With r2SCAN on HSE06 geometries, we obtain for the (Ca(Ga)–Sc(Ga)) defect complex in gallium nitride (charge 0, spin 1/2, about C1 symmetry, nucleus: Ga with 4 N at 1.93 to 1.95 Å, 3.36 Å from the atom with the most spin) (remark: the isotropic part lacks core polarization; in a test radical the isotropic part was over 25% off the all-electron value) a gallium-69 contact hyperfine constant of -15.5 MHz and a b(⁶⁹Ga) (axial hf term, A∥ = a + 2b) of 0.56 MHz.